Ag2 In3 Pt1 Y3 (space group P-62m, hexagonal) was studied in r²SCAN, where its average Bader volume of Y equals 16.6 Å3, its average Bader volume of Pt equals 26.0 Å3, its average Bader volume of Ag equals 28.0 Å3 and its average Bader volume of In equals 24.2 Å3. F8 Ni2 Yb1 (space group C2, monoclinic) was studied in r2SCAN+U, where its m*_DOS (electrons) equals 22 mₑ, its 300 K effective density of conduction-band states N_C equals 2.6e+21 per cm³, its CB1–CB2 separation within the CBM spin channel equals 0.52 eV, its m*_DOS,h equals 31 mₑ, its effective DOS N_v (T = 300 K) equals 4.4e+21 per cm³ and its splitting between the top valence band and the next same-spin band equals 0.05 eV. Within r2SCAN shifted to the HSE06 gap, Ba10 Cu1 O30 W5 Zn4 (space group C2/m, monoclinic) is found to have a threshold energy for direct absorption of 1 per micrometer of 4.30 eV, a theoretical onset energy in excess of the band gap E_g of 0.86 eV, a threshold energy for direct absorption of 10 per micrometer of 6.28 eV, an α at 589 nm (direct transitions only) of 0.00 per μm and an ideal solar conversion efficiency of a 0.5 micron thick PV cell without phonon-assisted absorption of 0.0 %. Within r²SCAN, Ga8 La1 Ni4 (space group I4/mmm, tetragonal) is found to have a lanthanum 5d density of states at the Fermi energy per eV per lanthanum atom of 0.46, a lanthanum 4f density of states at the Fermi energy per eV per lanthanum atom of 0.083, a nickel 3d density of states at the Fermi energy per eV per nickel atom of 0.53, a gallium 4s density of states at the Fermi energy per eV per gallium atom of 0.050 and a gallium 4p density of states at the Fermi energy per eV per gallium atom of 0.17. MgC2O4 (space group P21/c) was studied in r²SCAN, where its theoretical smallest direct gap equals 4.01 eV. Mn2Al3 (space group I4/mmm) was studied in r²SCAN, where its log-log slope of magnetic moment versus volume equals 0.84 and its bulk modulus of elasticity equals 107 GPa. Ge2 La3 Rh1 (space group Pnma, orthorhombic) was studied in r²SCAN, where its DOS at the Fermi level equals 0.16 per eV per atom. In7 La1 Ni5 (space group Imm2, orthorhombic) was studied in r²SCAN, where its shortest Ni–In distance equals 2.62 Å and its shortest La–In distance equals 3.06 Å. Ag2 Mg3 Y3 (space group P-62m, hexagonal) was studied in r²SCAN, where its E_f equals -0.2 eV/atom. Within r²SCAN, B2 Co1 V1 (space group Pnma, orthorhombic) is found to have a reflectivity at 450 nm of 48 %, a reflectivity at 550 nm of 53 %, a reflectivity at 633 nm of 56 % and a reflectivity at 650 nm of 56 %. Within r²SCAN, Ag1 Cu4 Zr1 (space group F-43m, cubic) is found to have an electric field gradient V_zz at Zr of 0.00 ×10²¹ V/m², an electric field gradient V_zz at Cu of -5.29 ×10²¹ V/m², an EFG asymmetry (Cu) of 0.00, an absolute value of eQV_zz/h at the copper nucleus of 28.2 MHz, a highest pure quadrupole resonance frequency of copper of 14.1 MHz and an electric field gradient V_zz at Ag of 0.00 ×10²¹ V/m². Mg2Ag5Au (space group Pbam) was studied in r²SCAN, where its average net Bader charge per Mg atom equals 1.58 e, its average net Bader charge per Ag atom equals -0.42 e and its average net Bader charge per Au atom equals -1.07 e. Within HSE, Ag1 Ca2 La1 Te4 (space group P2/m, monoclinic) is found to have a theoretical smallest direct gap of 1.48 eV, a theoretical band gap with SOC of 1.17 eV and a theoretical E_g^dir (with SOC) of 1.22 eV. Ga2 Nb1 (space group Pnma, orthorhombic) was studied in r²SCAN, where its elastic modulus c44 equals 89.3 GPa, its elastic modulus c55 equals 85.7 GPa and its elastic modulus c66 equals 108 GPa. SrAu3Zn (space group I4mm) was studied in r²SCAN, where its cell volume per atom equals 22 Å^3/atom. Cr3Al (space group Immm) was studied in r²SCAN, where its cell volume per atom equals 13 Å^3/atom. Al1 Fe1 Ga2 Ir2 Zr3 (space group Cm, monoclinic) was studied in r²SCAN, where its G-modulus equals 82.5 GPa, its Young's modulus equals 211 GPa, its ν equals 0.28, its volumetric mass density equals 9.67 g/cc, its bulk modulus of elasticity equals 158 GPa and its A^U equals 0.16. Within r²SCAN, Y3Pd2AuIn3 (space group P-62m) is found to have a real part of the dielectric function at 633 nm of 2.9 and an imaginary relative permittivity (2nk) at 633 nm of 21. Ir3 Rh1 Si4 Y2 (space group P-4m2, tetragonal) was studied in r²SCAN, where its average net Bader charge per Y atom equals 1.82 e, its average net Bader charge per Rh atom equals -0.93 e, its average net Bader charge per Ir atom equals -2.26 e and its average net Bader charge per Si atom equals 1.02 e. Ge4 Ni2 Sr3 (space group C2/m, monoclinic) was studied in r²SCAN, where its Ni 3d electron count per atom (filled states) equals 9.0, its DOS-weighted average of E − E_F over occupied Ni 3d states equals -1.66 eV, its Ge 4s electron count per atom (filled states) equals 1.5, its DOS-weighted average of E − E_F over occupied Ge 4s states equals -8.48 eV, its Ge 4p electron count per atom (filled states) equals 3.4 and its DOS-weighted average of E − E_F over occupied Ge 4p states equals -2.42 eV. Within r²SCAN, SVPO (Ag2VO2(PO4)) (space group C2/m, monoclinic) is found to have an electron effective mass along [010] of 1.9 mₑ and an electron effective mass along a of 25 mₑ. LiMnPuO6 (space group P-31c) was studied in r2SCAN+U, where its saturation magnetization equals 0.45 T. Within r²SCAN, Ir2 Mg1 Nb1 (space group P4/mmm, tetragonal) is found to have an E_f of -0.5 eV/atom. Br6 In1 Mg1 Tl1 (space group P312, trigonal) was studied in r2SCAN with spin–orbit coupling, where its SOC-induced valence-band spin splitting equals 14 meV and its spin-splitting energy ΔE (CB) equals 120 meV.